Relaxed structures from a DFT study of Te on P's site next to Zn on Ga's site in GaP (F-43m)

They can include metastable forms, forms that only their symmetry keeps from distorting, and reference structures, such as a clean host or a free molecule. Many lattices were held, and may come from another functional. Learned potentials proposed many of the starting structures, and made any amorphous part.

A supercell with the defect (107 Ga, 107 P, 1 Te and 1 Zn atoms), relaxed in r2SCAN:
216
Lattice="0 0 16.3558 0 16.3559 0 -16.3559 0 0" pbc="T T T"
Ga -13.614 2.742 0.021
Ga -8.182 2.728 -0.001
Ga -10.896 5.46 -0.001
Ga -13.629 8.174 -0.001
Ga -0.003 10.893 0.002
Ga -5.464 16.354 0.002
Te -1.345 15.011 1.346
P -14.962 1.395 1.374
P -9.543 1.365 1.362
P -4.12 1.402 1.35
P -12.247 4.109 1.366
P -6.829 4.103 1.359
P -1.362 4.091 1.362
P -14.991 6.813 1.362
P -9.538 6.818 1.364
P -4.091 6.814 1.363
P -12.253 9.527 1.359
P -6.83 9.526 1.367
P -1.362 9.53 1.362
P -14.954 12.237 1.351
P -4.128 12.227 1.37
P -9.542 12.265 1.363
P -12.265 14.994 1.362
P -6.826 14.994 1.362
Ga -13.619 0.024 2.713
Ga -8.185 0.005 2.729
Ga -16.332 2.738 2.713
Ga -10.903 2.73 2.728
Ga -5.476 2.751 2.728
Ga -13.626 5.453 2.728
Ga -8.183 5.458 2.729
Ga -2.724 5.451 2.724
Ga -16.351 8.171 2.729
Ga -10.898 8.173 2.729
Ga -5.453 8.175 2.726
Ga -13.605 10.88 2.728
Ga -8.181 10.903 2.726
Ga -2.722 10.887 2.722
Ga -10.905 13.632 2.724
Ga -5.469 13.634 2.722
Ga -2.868 0.137 2.867
Ga -16.22 13.489 2.867
P -12.256 1.364 4.099
P -6.821 1.367 4.092
P -1.351 1.402 4.119
P -14.992 4.1 4.099
P -9.54 4.092 4.092
P -4.091 4.094 4.091
P -12.264 6.816 4.092
P -6.816 6.816 4.091
P -1.363 6.814 4.091
P -14.988 9.535 4.092
P -9.54 9.54 4.091
P -4.09 9.539 4.091
P -1.37 12.227 4.129
P -12.262 12.265 4.091
P -6.817 12.265 4.09
P -14.954 15.004 4.119
P -9.542 14.993 4.09
P -4.129 14.986 4.129
Ga -10.898 0.004 5.457
Ga -5.482 0.006 5.481
Ga -13.627 2.728 5.451
Ga -8.181 2.73 5.456
Ga -2.728 2.75 5.476
Ga -16.353 5.458 5.458
Ga -10.904 5.452 5.454
Ga -5.454 5.454 5.454
Ga -13.625 8.175 5.456
Ga -8.178 8.178 5.454
Ga -2.726 8.174 5.453
Ga -16.349 10.874 5.482
Ga -10.902 10.902 5.454
Ga -5.452 10.904 5.452
Ga -13.605 13.628 5.475
Ga -8.182 13.63 5.453
Ga -2.722 13.633 5.469
Ga -0.003 16.353 5.463
P -14.991 1.365 6.816
P -9.539 1.367 6.82
P -4.092 1.367 6.821
P -12.266 4.09 6.817
P -6.816 4.091 6.816
P -1.359 4.103 6.829
P -14.989 6.817 6.82
P -9.54 6.815 6.816
P -4.091 6.816 6.816
P -12.264 9.54 6.816
P -6.814 9.541 6.814
P -1.367 9.526 6.83
P -14.988 12.264 6.82
P -9.54 12.265 6.816
P -4.09 12.265 6.817
P -12.253 14.996 6.829
P -6.83 14.989 6.83
P -1.362 14.994 6.825
Ga -13.628 0.001 8.182
Ga -8.184 0.004 8.183
Ga -2.729 0.005 8.184
Ga -10.905 2.728 8.18
Ga -5.456 2.73 8.181
Ga 0.001 2.727 8.182
Ga -13.628 5.45 8.18
Ga -8.179 5.453 8.179
Ga -2.729 5.458 8.183
Ga -16.352 8.172 8.184
Ga -10.903 8.176 8.179
Ga -5.454 8.178 8.178
Ga -13.625 10.9 8.181
Ga -8.178 10.902 8.178
Ga -2.726 10.903 8.181
Ga -16.351 13.627 8.184
Ga -10.898 13.627 8.183
Ga -5.453 13.63 8.181
P -12.266 1.366 9.542
P -6.82 1.366 9.539
P -1.362 1.365 9.543
P -14.99 4.09 9.542
P -9.542 4.09 9.542
P -4.092 4.092 9.54
P -12.266 6.814 9.542
P -6.816 6.815 9.54
P -1.363 6.817 9.539
P -14.989 9.536 9.539
P -9.54 9.54 9.54
P -4.091 9.54 9.54
P -12.264 12.264 9.54
P -6.816 12.265 9.54
P -1.363 12.265 9.542
P -14.991 14.993 9.543
P -9.538 14.992 9.538
P -4.091 14.992 9.542
Ga -16.351 0.004 10.908
Ga -10.896 0.001 10.896
Ga -5.458 0.003 10.897
Ga -13.632 2.723 10.909
Ga -8.18 2.728 10.905
Ga -2.728 2.73 10.903
Ga -10.905 5.451 10.905
Ga -5.454 5.452 10.904
Ga 0.001 5.46 10.896
Ga -13.628 8.176 10.905
Ga -8.179 8.176 10.903
Ga -2.729 8.172 10.898
Ga -16.353 10.898 10.897
Ga -10.904 10.902 10.904
Ga -5.454 10.902 10.902
Ga -13.626 13.627 10.903
Ga -8.183 13.627 10.898
Ga -2.724 13.632 10.904
P -1.365 4.108 12.247
P -12.247 14.99 12.247
P -14.991 1.364 12.272
P -9.542 1.366 12.266
P -4.099 1.364 12.256
P -12.267 4.088 12.267
P -6.817 4.09 12.266
P -14.99 6.814 12.266
P -9.542 6.814 12.266
P -4.092 6.816 12.264
P -12.266 9.539 12.266
P -6.816 9.54 12.264
P -1.359 9.527 12.253
P -14.992 12.257 12.256
P -9.54 12.264 12.264
P -4.091 12.265 12.262
P -6.829 14.997 12.253
P -1.362 14.993 12.265
Ga -8.182 0.001 13.628
Ga -2.713 0.023 13.618
Ga -10.909 2.723 13.632
Ga -5.451 2.728 13.627
Ga -0.02 2.741 13.614
Ga -13.632 5.447 13.633
Ga -8.18 5.451 13.628
Ga -2.728 5.453 13.626
Ga -10.905 8.176 13.628
Ga -5.456 8.175 13.625
Ga 0.001 8.174 13.628
Ga -13.627 10.905 13.627
Ga -8.181 10.9 13.625
Ga -2.728 10.88 13.605
Ga -16.332 13.642 13.618
Ga -10.903 13.628 13.626
Ga -5.476 13.628 13.605
Ga -13.614 16.335 13.614
P -12.273 1.364 14.991
P -6.817 1.365 14.991
P -1.375 1.394 14.962
P -14.991 4.083 14.992
P -9.542 4.09 14.99
P -4.099 4.1 14.992
P -12.266 6.814 14.99
P -6.82 6.817 14.989
P -1.362 6.812 14.991
P -14.991 9.54 14.991
P -9.539 9.536 14.989
P -4.092 9.535 14.988
P -1.351 12.237 14.954
P -12.256 12.257 14.992
P -6.821 12.264 14.988
P -14.962 14.982 14.961
P -9.543 14.994 14.991
P -4.12 15.005 14.954
Zn -16.172 0.184 16.172
Ga -2.867 13.49 16.219
Ga -2.713 2.738 16.332
Ga -5.481 10.874 16.349
Ga -13.619 13.643 16.332
Ga -10.908 0.004 16.351
Ga -16.352 5.447 16.352
Ga -5.458 5.458 16.352
Ga -8.184 8.172 16.352
Ga -2.729 8.171 16.351
Ga -10.898 10.898 16.352
Ga -8.185 13.627 16.351
